DFT results

tetragonal MgBeSi2P4 (I-4, tetragonal), substitutional Ir on the Si site (Ir_Si) by r2SCAN, against HSE06's band edges → donor ionisation energy (E_C − E_D) 0.98 eV, acceptor level above the VBM 1.55 eV, deepest defect transition level, from the nearer of the VBM and CBM 0.98 eV, defect PL peak position 0.80 eV, classical energy barrier to non-radiative capture at the defect 0.86 eV
pyrochlore scandium pyrosilicate, As at an interstitial site (As_i) by r2SCAN, against HSE06's band edges → donor ionisation energy (E_C − E_D) 1.25 eV, acceptor level above the VBM 4.42 eV, deepest defect transition level, from the nearer of the VBM and CBM 2.58 eV
trigonal AlSiCN (P3m1, trigonal), Cu at an interstitial site (Cu_i) by r2SCAN, against HSE06's band edges → donor ionisation energy (E_C − E_D) 0.89 eV, deepest defect transition level, from the nearer of the VBM and CBM 0.89 eV, acceptor level above the VBM 4.03 eV
triclinic ordered Sb2Se2.25S0.75 (P-1, triclinic), substitutional Pd on the Sb site (Pd_Sb) by r2SCAN+rVV10, against HSE06's band edges → donor ionisation energy (E_C − E_D) 1.20 eV, acceptor level above the VBM 0.28 eV, deepest defect transition level, from the nearer of the VBM and CBM 0.31 eV, defect PL peak position 0.80 eV, classical energy barrier to non-radiative capture at the defect 0.65 eV
KV3O8 (P21/m), K vacancy by r2SCAN, against HSE06's band edges → donor ionisation energy (E_C − E_D) 2.45 eV, acceptor level above the VBM 1.00 eV, deepest defect transition level, from the nearer of the VBM and CBM 1.00 eV
monoclinic strontium gallium oxide (Sr5Ga6O14) (P2_1/c, monoclinic), Au at an interstitial site (Au_i) by r2SCAN, against HSE06's band edges → donor ionisation energy (E_C − E_D) 1.21 eV, deepest defect transition level, from the nearer of the VBM and CBM 1.21 eV, acceptor level above the VBM 3.55 eV
rhombohedral HgGaSbTe (R3m, rhombohedral), Ag at an interstitial site (Ag_i) by a hydrogen-like model (on r2SCAN+rVV10's band mass) (remark: a hydrogen-like estimate) → donor ionisation energy (E_C − E_D) 0.00 eV, deepest defect transition level, from the nearer of the VBM and CBM 0.00 eV
cubic diindium trioxide, S at an interstitial site (S_i) by r2SCAN, against HSE06's band edges → donor ionisation energy (E_C − E_D) 0.41 eV